DFT results

Task: estimate the r²SCANh result for TaYRa2O6 (space group Fm-3m).
Answer: volume per atom 15.5 A^3/atom

Task: estimate the r2SCAN result for Ga3Zr4Lu (space group Cmcm).
Answer: volume per atom 21.0 A^3/atom

Task: estimate the r²SCAN0 result for RbLi3F4 (space group P-62c).
Answer: volume per atom 14.3 A^3/atom

Task: estimate the r2SCAN result for Os4Hf9Si (space group P63/mmc).
Answer: volume per atom 19.2 A^3/atom